Calculated properties

At the HSE06+SOC level, holes in cristobalite-type BAsO4 (space group I-4) shows a 600 K Seebeck coefficient when doped to 1e+18 carriers per cubic centimeter of 848 uV/K, a 600 K Seebeck coefficient when doped to 1e+19 carriers per cubic centimeter of 650 uV/K, a 600 K Seebeck coefficient when doped to 1e+20 carriers per cubic centimeter of 452 uV/K and a 600 K Seebeck coefficient when doped to 1e+21 carriers per cubic centimeter of 258 uV/K.

At the r2SCAN+SOC level, electrons in Al(SO4)F (space group C2/c) shows a 600 K Seebeck coefficient when doped to 1e+18 carriers per cubic centimeter of -503 uV/K, a 600 K Seebeck coefficient when doped to 1e+19 carriers per cubic centimeter of -307 uV/K and a 600 K Seebeck coefficient when doped to 1e+20 carriers per cubic centimeter of -131 uV/K.

According to r2SCAN+SOC, conduction-band electrons in SrGaSbO (space group P6_3mc) has a 600 K Seebeck coefficient when doped to 1e+18 carriers per cubic centimeter of -631 uV/K, a 600 K Seebeck coefficient when doped to 1e+19 carriers per cubic centimeter of -434 uV/K, a 600 K Seebeck coefficient when doped to 1e+20 carriers per cubic centimeter of -243 uV/K and a 600 K Seebeck coefficient when doped to 1e+21 carriers per cubic centimeter of -88 uV/K.

At the r2SCAN+SOC level, holes in Ba2TbNbO6 (barium terbium niobium oxide) (space group I4/m) shows a 600 K Seebeck coefficient when doped to 1e+18 carriers per cubic centimeter of 844 uV/K, a 600 K Seebeck coefficient when doped to 1e+19 carriers per cubic centimeter of 645 uV/K, a 600 K Seebeck coefficient when doped to 1e+20 carriers per cubic centimeter of 447 uV/K and a 600 K Seebeck coefficient when doped to 1e+21 carriers per cubic centimeter of 249 uV/K.

At the r2SCAN+SOC level, electrons in ThCr2B6 (space group Immm) (remark: The undoped crystal's own electrons and holes change the coefficient by 10 μV/K or more up to 10²¹ per cm³ at 300 K, up to 10²¹ at 600 K and up to 10²¹ at 900 K, and the second set's often at heavier doping and lower temperature too. Those values, of which some even have their sign reversed, hang on the overlap, and on giving electrons and holes the same relaxation time. r2SCAN can close a real gap) shows a 600 K Seebeck coefficient when doped to 1e+18 carriers per cubic centimeter of 15 uV/K, a 600 K Seebeck coefficient when doped to 1e+19 carriers per cubic centimeter of 15 uV/K, a 600 K Seebeck coefficient when doped to 1e+20 carriers per cubic centimeter of 15 uV/K and a 600 K Seebeck coefficient when doped to 1e+21 carriers per cubic centimeter of 11 uV/K.

According to HSE06+SOC, holes in CaGaSn intermetallic (space group P6_3/mmc) has a 600 K Seebeck coefficient when doped to 1e+18 carriers per cubic centimeter of -24 uV/K, a 600 K Seebeck coefficient when doped to 1e+19 carriers per cubic centimeter of -23 uV/K, a 600 K Seebeck coefficient when doped to 1e+20 carriers per cubic centimeter of -20 uV/K and a 600 K Seebeck coefficient when doped to 1e+21 carriers per cubic centimeter of 16 uV/K.

According to r2SCAN+SOC, conduction-band electrons in BiAlO3 (bismuth aluminum oxide) (space group Pmc2_1) has a 600 K Seebeck coefficient when doped to 1e+18 carriers per cubic centimeter of -534 uV/K, a 600 K Seebeck coefficient when doped to 1e+19 carriers per cubic centimeter of -337 uV/K, a 600 K Seebeck coefficient when doped to 1e+20 carriers per cubic centimeter of -155 uV/K and a 600 K Seebeck coefficient when doped to 1e+21 carriers per cubic centimeter of -44 uV/K.

According to HSE06+SOC, electrons in AlSe (space group P63/mmc) has a 600 K Seebeck coefficient when doped to 1e+18 carriers per cubic centimeter of -607 uV/K, a 600 K Seebeck coefficient when doped to 1e+19 carriers per cubic centimeter of -409 uV/K, a 600 K Seebeck coefficient when doped to 1e+20 carriers per cubic centimeter of -220 uV/K and a 600 K Seebeck coefficient when doped to 1e+21 carriers per cubic centimeter of -74 uV/K.

According to r2SCAN+SOC, holes in AgHg2InTe4 (space group I-42m) (remark: The undoped crystal's own electrons and holes change the coefficient by 10 μV/K or more up to 10¹⁹ per cm³ at 300 K, up to 10¹⁹ at 600 K and up to 10²⁰ at 900 K, and the second set's often at heavier doping and lower temperature too. Those values, of which some even have their sign reversed, hang on the gap, and on giving electrons and holes the same relaxation time. r2SCAN usually makes a gap too narrow. HSE06 gives these bands a gap of 0.25 eV) has a 600 K Seebeck coefficient when doped to 1e+18 carriers per cubic centimeter of -50 uV/K, a 600 K Seebeck coefficient when doped to 1e+19 carriers per cubic centimeter of 94 uV/K, a 600 K Seebeck coefficient when doped to 1e+20 carriers per cubic centimeter of 159 uV/K and a 600 K Seebeck coefficient when doped to 1e+21 carriers per cubic centimeter of 61 uV/K.

At the r2SCAN+SOC level, holes in Ag5PS4Cl2 (space group Amm2) shows a 600 K Seebeck coefficient when doped to 1e+18 carriers per cubic centimeter of 732 uV/K, a 600 K Seebeck coefficient when doped to 1e+19 carriers per cubic centimeter of 534 uV/K, a 600 K Seebeck coefficient when doped to 1e+20 carriers per cubic centimeter of 337 uV/K and a 600 K Seebeck coefficient when doped to 1e+21 carriers per cubic centimeter of 155 uV/K.

According to HSE06+SOC, holes in Ca(PF6)F (space group P-1) (remark: The holes are so heavy that they may hop rather than move in bands, which the calculation assumes) has a 600 K Seebeck coefficient when doped to 1e+18 carriers per cubic centimeter of 860 uV/K, a 600 K Seebeck coefficient when doped to 1e+19 carriers per cubic centimeter of 661 uV/K, a 600 K Seebeck coefficient when doped to 1e+20 carriers per cubic centimeter of 462 uV/K and a 600 K Seebeck coefficient when doped to 1e+21 carriers per cubic centimeter of 260 uV/K.

At the HSE06+SOC level, holes in Sr2(O2)F2 (space group C2/m) shows a 600 K Seebeck coefficient when doped to 1e+18 carriers per cubic centimeter of 717 uV/K, a 600 K Seebeck coefficient when doped to 1e+19 carriers per cubic centimeter of 519 uV/K, a 600 K Seebeck coefficient when doped to 1e+20 carriers per cubic centimeter of 320 uV/K and a 600 K Seebeck coefficient when doped to 1e+21 carriers per cubic centimeter of 130 uV/K.